Calculated properties

When an unsupported (100) thin film of fluorite-structured CeO2 (Fm-3m) with 6 cation layers (after adsorption of 3 HF per 29 Å² on each of the two surfaces) is calculated with r²SCAN+rVV10 (remark: not checked against measurements), the diagonal component of the surface stress tensor along the 5.43 Å cell edge (tension positive) is 0.05 N/m, the tension-positive surface stress at right angles to the cell's 5.43 Å side is 0.11 N/m and the unsigned shear surface stress along the cell's 5.43 Å side is 0.08 N/m.